Relaxed structures from a DFT study of Ir on Mo's site at the 1/2⟨111⟩ 71° mixed dislocation in Mo (Im-3m)

They can include metastable forms and reference structures, such as a clean host or a free molecule. Learned potentials proposed many of the starting structures, and made any amorphous part.

The defect in the dipole's cell (IrMo608), relaxed in PBEsol with the first 411 atoms held:
609
Lattice="37.2058 0 -0.4518 1.2365 31.0146 0.4354 0 0 8.1315" pbc="T T T"
Mo 25.064 1.937 -0.149
Mo 32.927 1.933 -0.083
Mo 28.993 4.07 -0.117
Mo 36.82 4.25 -0.085
Mo 21.181 4.267 -0.144
Mo 25.13 6.333 -0.12
Mo 32.86 6.316 -0.112
Mo 17.371 6.608 -0.111
Mo 28.992 8.49 -0.117
Mo 36.648 8.634 -0.127
Mo 21.357 8.67 -0.1
Mo 13.905 9.036 0.001
Mo 17.725 11.089 -0.047
Mo 14.124 13.567 0.037
Mo 17.855 15.637 0.018
Mo 10.41 11.468 0.111
Mo 10.399 15.875 0.106
Mo 6.924 9.01 0.228
Mo 6.688 13.537 0.182
Mo 22.271 30.952 0.219
Mo 3.434 6.584 0.337
Mo 3.089 11.046 0.273
Mo 30.23 30.675 0.32
Mo 3.693 2.279 0.429
Mo 7.634 4.643 0.438
Mo 38.205 30.953 0.424
Mo 7.77 0.3 0.521
Mo 15.705 0.194 0.643
Mo 11.747 2.535 0.604
Mo 19.779 2.158 0.719
Mo 15.888 4.507 0.737
Mo 11.963 6.821 0.708
Mo 27.685 1.873 0.775
Mo 35.569 2.031 0.842
Mo 31.592 4.093 0.797
Mo 23.794 4.17 0.767
Mo 27.705 6.286 0.785
Mo 35.445 6.386 0.794
Mo 19.969 6.503 0.786
Mo 31.546 8.502 0.784
Mo 23.896 8.584 0.795
Mo 16.336 8.886 0.841
Mo 20.198 10.967 0.831
Mo 16.582 13.432 0.902
Mo 5.072 28.987 0.946
Mo 9.275 9.206 1.041
Mo 12.848 11.391 0.952
Mo 9.16 13.642 1.036
Mo 12.898 15.846 0.98
Mo 16.654 17.957 0.961
Mo 9.136 18.08 1.014
Mo 5.331 20.204 1.024
Mo 12.914 20.298 0.997
Mo 16.745 22.435 0.993
Mo 9.094 22.517 1.004
Mo 5.196 24.632 0.994
Mo 12.935 24.733 1.003
Mo 16.847 26.849 1.021
Mo 9.049 26.926 0.991
Mo 12.955 29.146 1.013
Mo 5.542 11.198 1.137
Mo 5.418 15.718 1.07
Mo 20.862 28.861 1.069
Mo 24.936 30.825 1.146
Mo 6.079 6.699 1.244
Mo 1.978 8.735 1.219
Mo 2.253 4.361 1.279
Mo 32.871 30.719 1.268
Mo 2.436 0.066 1.365
Mo 6.379 2.417 1.367
Mo 36.948 28.74 1.36
Mo 10.411 0.344 1.469
Mo 10.405 4.759 1.465
Mo 18.37 0.067 1.57
Mo 22.428 2.039 1.639
Mo 14.434 2.425 1.569
Mo 30.302 1.872 1.702
Mo 26.396 4.1 1.68
Mo 34.199 4.157 1.712
Mo 18.549 4.379 1.656
Mo 30.28 6.28 1.691
Mo 22.553 6.41 1.687
Mo 14.726 6.717 1.691
Mo 26.442 8.519 1.693
Mo 34.1 8.553 1.686
Mo 18.83 8.77 1.719
Mo 22.694 10.862 1.719
Mo 15.277 11.234 1.798
Mo 19.039 13.299 1.776
Mo 19.135 17.845 1.843
Mo 11.562 9.219 1.891
Mo 11.65 13.653 1.893
Mo 7.902 15.827 1.942
Mo 15.384 15.757 1.855
Mo 11.649 18.09 1.903
Mo 15.437 20.244 1.889
Mo 7.852 20.278 1.916
Mo 19.283 22.349 1.888
Mo 3.993 22.384 1.915
Mo 11.648 22.529 1.905
Mo 7.78 24.703 1.9
Mo 15.511 24.686 1.909
Mo 3.821 26.769 1.873
Mo 19.46 26.752 1.932
Mo 11.648 26.949 1.905
Mo 7.714 29.086 1.871
Mo 15.577 29.082 1.937
Mo 7.973 11.368 1.982
Mo 4.231 13.387 2.03
Mo 4.138 17.908 1.959
Mo 23.527 28.731 1.992
Mo 0.83 6.478 2.149
Mo 4.482 8.855 2.097
Mo 0.609 10.919 2.105
Mo 27.591 30.718 2.084
Mo 1.02 2.149 2.216
Mo 4.919 4.491 2.198
Mo 8.834 6.815 2.218
Mo 35.532 30.827 2.206
Mo 5.109 0.192 2.293
Mo 9.07 2.532 2.331
Mo 13.05 0.301 2.416
Mo 17.114 2.289 2.507
Mo 13.177 4.653 2.495
Mo 25.064 1.937 2.562
Mo 32.927 1.933 2.628
Mo 28.993 4.07 2.593
Mo 36.82 4.25 2.625
Mo 21.181 4.267 2.567
Mo 25.13 6.333 2.59
Mo 32.86 6.316 2.599
Mo 17.371 6.608 2.6
Mo 28.992 8.49 2.594
Mo 36.648 8.634 2.584
Mo 21.357 8.67 2.61
Mo 13.905 9.036 2.712
Mo 17.725 11.089 2.663
Mo 14.124 13.567 2.748
Mo 17.855 15.637 2.729
Mo 2.414 28.87 2.735
Mo 10.41 11.467 2.822
Mo 10.399 15.875 2.816
Mo 6.629 18.014 2.839
Mo 14.158 18.044 2.789
Mo 17.947 20.157 2.78
Mo 10.383 20.311 2.812
Mo 6.541 22.465 2.813
Mo 14.199 22.5 2.805
Mo 18.088 24.609 2.811
Mo 10.36 24.739 2.807
Mo 6.441 26.862 2.786
Mo 14.244 26.919 2.819
Mo 10.339 29.147 2.796
Mo 6.924 9.01 2.939
Mo 6.688 13.537 2.893
Mo 18.212 28.98 2.86
Mo 22.271 30.952 2.93
Mo 3.434 6.584 3.047
Mo 3.089 11.046 2.983
Mo 30.23 30.675 3.031
Mo 3.693 2.279 3.139
Mo 7.634 4.643 3.148
Mo 38.205 30.953 3.135
Mo 7.77 0.3 3.232
Mo 11.747 2.535 3.315
Mo 15.705 0.194 3.353
Mo 19.779 2.158 3.43
Mo 15.888 4.507 3.448
Mo 11.963 6.821 3.419
Mo 27.685 1.873 3.485
Mo 31.592 4.093 3.508
Mo 23.794 4.17 3.477
Mo 27.705 6.286 3.495
Mo 35.445 6.386 3.505
Mo 19.969 6.503 3.497
Mo 31.546 8.502 3.495
Mo 23.896 8.584 3.505
Mo 20.198 10.967 3.542
Mo 35.569 2.031 3.553
Mo 16.336 8.886 3.552
Mo 16.582 13.432 3.612
Mo 12.848 11.391 3.662
Mo 9.16 13.642 3.746
Mo 12.898 15.846 3.691
Mo 16.654 17.957 3.672
Mo 9.136 18.08 3.725
Mo 5.331 20.204 3.735
Mo 12.914 20.298 3.707
Mo 16.745 22.435 3.704
Mo 9.094 22.517 3.714
Mo 5.196 24.632 3.704
Mo 12.935 24.733 3.714
Mo 16.847 26.849 3.732
Mo 9.049 26.926 3.701
Mo 5.072 28.987 3.657
Mo 12.955 29.146 3.724
Mo 9.274 9.205 3.752
Mo 5.542 11.198 3.848
Mo 5.418 15.718 3.78
Mo 20.862 28.861 3.78
Mo 1.978 8.735 3.929
Mo 24.936 30.825 3.857
Mo 2.253 4.361 3.99
Mo 6.079 6.699 3.954
Mo 32.871 30.719 3.978
Mo 2.436 0.066 4.075
Mo 6.379 2.417 4.078
Mo 36.948 28.74 4.071
Mo 10.411 0.344 4.179
Mo 10.405 4.759 4.176
Mo 18.37 0.067 4.28
Mo 22.428 2.039 4.349
Mo 14.434 2.425 4.279
Mo 30.302 1.872 4.413
Mo 26.396 4.1 4.39
Mo 34.199 4.157 4.423
Mo 18.549 4.379 4.367
Mo 30.28 6.28 4.402
Mo 22.553 6.41 4.398
Mo 14.726 6.717 4.402
Mo 26.442 8.519 4.404
Mo 34.1 8.553 4.396
Mo 18.83 8.77 4.429
Mo 22.694 10.862 4.429
Mo 15.277 11.234 4.509
Mo 19.039 13.299 4.487
Mo 11.562 9.219 4.602
Mo 11.65 13.653 4.603
Mo 15.384 15.757 4.565
Mo 19.135 17.845 4.553
Mo 11.649 18.09 4.613
Mo 15.437 20.244 4.6
Mo 7.852 20.278 4.627
Mo 19.283 22.349 4.599
Mo 3.993 22.384 4.626
Mo 11.648 22.529 4.616
Mo 7.78 24.703 4.61
Mo 15.511 24.686 4.619
Mo 3.821 26.769 4.584
Mo 19.46 26.752 4.642
Mo 11.648 26.949 4.616
Mo 7.714 29.086 4.581
Mo 15.577 29.082 4.647
Mo 7.973 11.368 4.693
Mo 4.231 13.387 4.741
Mo 7.902 15.827 4.653
Mo 4.138 17.908 4.669
Mo 23.527 28.731 4.703
Mo 4.482 8.855 4.808
Mo 0.609 10.919 4.816
Mo 27.591 30.718 4.794
Mo 1.02 2.149 4.926
Mo 4.919 4.491 4.909
Mo 0.83 6.478 4.86
Mo 8.834 6.815 4.928
Mo 35.532 30.827 4.917
Mo 5.109 0.192 5.004
Mo 9.07 2.532 5.041
Mo 13.05 0.301 5.126
Mo 17.114 2.289 5.218
Mo 13.177 4.653 5.205
Mo 25.064 1.937 5.272
Mo 32.927 1.933 5.338
Mo 28.993 4.07 5.304
Mo 36.82 4.25 5.336
Mo 21.181 4.267 5.277
Mo 25.13 6.333 5.301
Mo 32.86 6.316 5.309
Mo 17.371 6.608 5.31
Mo 28.992 8.49 5.304
Mo 36.648 8.634 5.294
Mo 21.357 8.67 5.321
Mo 13.905 9.036 5.422
Mo 17.725 11.089 5.374
Mo 17.855 15.637 5.439
Mo 2.414 28.87 5.445
Mo 10.41 11.467 5.532
Mo 14.124 13.567 5.459
Mo 10.399 15.875 5.527
Mo 14.158 18.044 5.5
Mo 17.947 20.157 5.49
Mo 10.383 20.311 5.522
Mo 6.541 22.465 5.524
Mo 14.199 22.5 5.516
Mo 18.088 24.609 5.522
Mo 10.36 24.739 5.518
Mo 6.441 26.862 5.497
Mo 14.244 26.919 5.529
Mo 10.339 29.147 5.507
Mo 6.924 9.01 5.649
Mo 6.688 13.537 5.603
Mo 6.629 18.014 5.55
Mo 18.212 28.98 5.57
Mo 22.271 30.952 5.64
Mo 3.089 11.046 5.694
Mo 30.23 30.675 5.741
Mo 3.693 2.279 5.85
Mo 3.434 6.584 5.758
Mo 38.205 30.953 5.845
Mo 7.77 0.3 5.942
Mo 7.634 4.642 5.859
Mo 11.747 2.535 6.025
Mo 15.705 0.194 6.064
Mo 19.779 2.158 6.14
Mo 11.963 6.821 6.129
Mo 27.685 1.873 6.196
Mo 31.592 4.093 6.218
Mo 23.794 4.17 6.188
Mo 15.888 4.507 6.158
Mo 27.705 6.286 6.206
Mo 35.445 6.386 6.215
Mo 19.969 6.503 6.207
Mo 31.546 8.502 6.205
Mo 23.896 8.584 6.216
Mo 35.569 2.031 6.263
Mo 16.336 8.886 6.262
Mo 20.198 10.967 6.252
Mo 16.582 13.432 6.323
Mo 12.848 11.39 6.373
Mo 12.898 15.846 6.401
Mo 16.654 17.957 6.382
Mo 9.136 18.08 6.435
Mo 5.331 20.204 6.445
Mo 12.914 20.298 6.418
Mo 16.745 22.435 6.415
Mo 9.094 22.517 6.425
Mo 5.196 24.632 6.415
Mo 12.935 24.733 6.424
Mo 16.847 26.849 6.442
Mo 9.049 26.926 6.412
Mo 5.072 28.987 6.367
Mo 12.955 29.146 6.434
Mo 9.274 9.206 6.463
Mo 9.16 13.642 6.457
Mo 5.418 15.718 6.491
Mo 20.862 28.861 6.49
Mo 1.978 8.735 6.64
Mo 5.542 11.198 6.558
Mo 24.936 30.826 6.567
Mo 2.253 4.361 6.7
Mo 6.079 6.699 6.665
Mo 32.871 30.719 6.689
Mo 2.436 0.066 6.786
Mo 6.379 2.417 6.789
Mo 36.948 28.74 6.781
Mo 10.411 0.344 6.89
Mo 10.405 4.758 6.887
Mo 18.37 0.067 6.991
Mo 14.434 2.425 6.99
Mo 30.302 1.872 7.124
Mo 22.428 2.039 7.06
Mo 26.396 4.1 7.101
Mo 34.199 4.157 7.134
Mo 18.549 4.379 7.078
Mo 30.28 6.28 7.113
Mo 22.553 6.41 7.109
Mo 14.726 6.717 7.113
Mo 26.442 8.519 7.115
Mo 34.1 8.553 7.107
Mo 18.83 8.77 7.14
Mo 22.694 10.862 7.14
Mo 15.277 11.234 7.22
Mo 19.039 13.299 7.198
Mo 11.562 9.219 7.313
Mo 11.65 13.653 7.314
Mo 15.384 15.757 7.276
Mo 19.135 17.845 7.264
Mo 11.649 18.09 7.324
Mo 15.437 20.244 7.311
Mo 7.852 20.278 7.338
Mo 19.283 22.349 7.31
Mo 3.993 22.384 7.337
Mo 11.648 22.529 7.327
Mo 7.78 24.703 7.321
Mo 15.511 24.686 7.33
Mo 3.821 26.769 7.295
Mo 11.648 26.949 7.327
Mo 7.714 29.086 7.292
Mo 7.973 11.368 7.404
Mo 7.902 15.827 7.364
Mo 4.138 17.908 7.38
Mo 19.46 26.752 7.353
Mo 23.527 28.731 7.413
Mo 15.577 29.082 7.358
Mo 4.482 8.855 7.519
Mo 0.609 10.919 7.527
Mo 4.231 13.387 7.452
Mo 27.591 30.718 7.504
Mo 1.02 2.149 7.637
Mo 4.919 4.491 7.62
Mo 0.83 6.478 7.571
Mo 8.834 6.815 7.639
Mo 35.532 30.827 7.627
Mo 5.109 0.192 7.715
Mo 13.05 0.301 7.837
Mo 9.07 2.532 7.752
Mo 17.114 2.289 7.929
Mo 13.177 4.653 7.916
Mo 14.158 18.044 8.211
Mo 17.947 20.157 8.201
Mo 10.383 20.311 8.233
Mo 6.541 22.465 8.235
Mo 14.199 22.5 8.227
Mo 18.088 24.609 8.233
Mo 10.36 24.739 8.229
Mo 6.441 26.862 8.208
Mo 14.244 26.919 8.24
Mo 2.414 28.87 8.156
Mo 10.339 29.147 8.218
Mo 6.629 18.014 8.261
Mo 18.212 28.98 8.281
Mo 36.503 13.112 -0.17
Mo 32.737 15.194 -0.154
Mo 32.788 10.742 -0.128
Mo 25.204 10.776 -0.101
Mo 28.992 12.931 -0.115
Mo 21.506 13.174 -0.054
Mo 25.258 15.265 -0.068
Mo 28.972 17.333 -0.092
Mo 21.603 17.72 0.011
Mo 25.365 19.784 -0.011
Mo 21.812 22.249 0.069
Mo 25.915 24.299 0.095
Mo 22.092 26.64 0.132
Mo 2.95 15.581 0.201
Mo 26.208 28.593 0.22
Mo 30.236 26.257 0.322
Mo 34.262 28.601 0.421
Mo 34.559 24.318 0.545
Mo 35.221 15.302 0.719
Mo 31.467 17.409 0.73
Mo 35.11 19.823 0.663
Mo 31.361 21.763 0.733
Mo 27.727 10.72 0.792
Mo 35.309 10.815 0.765
Mo 31.504 12.941 0.775
Mo 23.987 13.062 0.827
Mo 27.734 15.157 0.815
Mo 27.83 19.628 0.801
Mo 20.32 15.51 0.894
Mo 24.062 17.587 0.885
Mo 24.308 22.133 0.944
Mo 20.443 20.052 0.957
Mo 1.457 22.285 1.024
Mo 20.672 24.515 1.002
Mo 1.183 26.657 0.961
Mo 1.665 17.777 1.084
Mo 28.671 24.217 1.094
Mo 24.754 26.512 1.052
Mo 1.771 13.242 1.159
Mo 28.895 28.484 1.184
Mo 33.005 26.372 1.35
Mo 37.548 19.973 1.52
Mo 37.206 24.435 1.454
Mo 37.69 15.439 1.589
Mo 33.951 17.482 1.61
Mo 33.708 22.015 1.566
Mo 30.257 10.708 1.687
Mo 26.485 12.979 1.711
Mo 34.011 13.006 1.66
Mo 30.24 15.147 1.681
Mo 26.52 17.456 1.748
Mo 30.237 19.554 1.689
Mo 22.787 15.383 1.769
Mo 22.916 19.931 1.833
Mo 26.742 21.982 1.78
Mo 23.27 24.411 1.898
Mo 27.466 26.365 2.009
Mo 31.57 28.485 2.167
Mo 31.796 24.187 2.272
Mo 35.722 26.528 2.301
Mo 36.156 22.164 2.407
Mo 36.502 13.111 2.54
Mo 32.732 15.206 2.548
Mo 36.409 17.633 2.472
Mo 32.663 19.648 2.525
Mo 32.788 10.742 2.582
Mo 25.204 10.777 2.61
Mo 28.992 12.928 2.598
Mo 25.256 15.262 2.644
Mo 28.994 17.369 2.606
Mo 29.082 21.799 2.608
Mo 21.506 13.175 2.656
Mo 21.603 17.72 2.721
Mo 25.379 19.786 2.688
Mo 2.826 20.1 2.847
Mo 21.812 22.249 2.779
Mo 25.916 24.303 2.806
Mo 2.604 24.54 2.803
Mo 22.093 26.64 2.842
Mo 2.949 15.581 2.911
Mo 26.208 28.592 2.931
Mo 30.236 26.259 3.034
Mo 34.261 28.6 3.132
Mo 34.561 24.322 3.258
Mo 35.223 15.3 3.43
Mo 35.084 19.82 3.376
Mo 27.727 10.721 3.503
Mo 35.309 10.816 3.475
Mo 31.504 12.938 3.483
Mo 23.987 13.063 3.538
Mo 27.749 15.187 3.527
Mo 31.478 17.38 3.464
Mo 27.798 19.626 3.54
Mo 31.365 21.811 3.459
Mo 20.321 15.51 3.604
Mo 24.061 17.588 3.594
Mo 20.443 20.052 3.666
Mo 24.309 22.134 3.654
Mo 1.456 22.283 3.734
Mo 20.672 24.515 3.712
Mo 1.182 26.657 3.672
Mo 1.664 17.776 3.794
Mo 28.688 24.179 3.801
Mo 24.754 26.512 3.762
Mo 1.77 13.243 3.869
Mo 28.895 28.482 3.896
Mo 33.006 26.376 4.057
Mo 37.551 19.973 4.229
Mo 37.207 24.435 4.164
Mo 37.69 15.438 4.3
Mo 33.95 17.486 4.32
Mo 33.712 22.008 4.278
Mo 30.258 10.709 4.398
Mo 26.483 12.977 4.42
Mo 34.01 13.008 4.369
Mo 30.242 15.147 4.394
Mo 30.225 19.552 4.376
Mo 22.786 15.383 4.48
Mo 26.519 17.452 4.459
Mo 22.92 19.93 4.542
Mo 26.747 21.99 4.493
Mo 23.271 24.411 4.608
Mo 27.467 26.362 4.716
Mo 31.571 28.487 4.879
Mo 31.816 24.222 4.979
Mo 35.721 26.528 5.011
Mo 36.156 22.163 5.116
Mo 36.408 17.631 5.182
Mo 32.789 10.741 5.293
Mo 25.204 10.776 5.32
Mo 28.991 12.931 5.306
Mo 36.503 13.11 5.251
Mo 32.747 15.177 5.26
Mo 29.005 17.398 5.34
Mo 32.632 19.649 5.264
Mo 29.086 21.747 5.334
Mo 21.505 13.174 5.366
Mo 25.257 15.264 5.354
Mo 21.602 17.721 5.431
Mo 25.352 19.788 5.4
Mo 21.81 22.25 5.49
Mo 25.917 24.3 5.519
Mo 2.605 24.541 5.513
Mo 2.95 15.581 5.622
Mo 2.826 20.099 5.557
Mo 22.092 26.64 5.553
Mo 26.207 28.594 5.641
Mo 30.235 26.257 5.745
Mo 34.261 28.601 5.843
Mo 34.562 24.318 5.968
Mo 35.221 15.303 6.141
Mo 35.097 19.819 6.074
Mo 27.727 10.721 6.213
Mo 35.309 10.815 6.185
Mo 31.504 12.94 6.195
Mo 23.987 13.063 6.248
Mo 27.744 15.174 6.229
Mo 31.5 17.343 6.163
Mo 27.748 19.629 6.24
Mo 31.385 21.845 6.171
Mo 20.321 15.509 6.315
Mo 24.06 17.586 6.305
Mo 20.444 20.052 6.378
Mo 24.305 22.134 6.364
Mo 1.456 22.284 6.444
Mo 20.672 24.515 6.423
Mo 1.183 26.657 6.382
Mo 1.664 17.776 6.504
Mo 28.679 24.18 6.499
Mo 24.753 26.512 6.472
Mo 1.771 13.242 6.58
Mo 28.894 28.481 6.606
Mo 33.008 26.376 6.773
Mo 37.552 19.973 6.939
Mo 37.206 24.436 6.874
Mo 37.692 15.437 7.01
Mo 33.95 17.485 7.031
Mo 33.717 22.002 6.988
Mo 30.257 10.708 7.108
Mo 26.482 12.974 7.13
Mo 34.013 13.003 7.081
Mo 30.241 15.146 7.104
Ir 30.23 19.519 7.098
Mo 22.785 15.381 7.191
Mo 26.52 17.455 7.169
Mo 26.736 21.975 7.202
Mo 22.916 19.93 7.255
Mo 23.271 24.412 7.32
Mo 27.464 26.365 7.425
Mo 31.571 28.485 7.589
Mo 31.803 24.188 7.706
Mo 35.722 26.527 7.723
Mo 36.158 22.164 7.828
Mo 36.41 17.631 7.893
Mo 32.713 19.652 7.956
Mo 29.06 21.832 8.027
Mo 2.605 24.541 8.224
Mo 2.825 20.1 8.268
